Zn3S2Se [P-4m2] was studied in B3LYP, where its calculated electronic band gap equals 3.1 eV.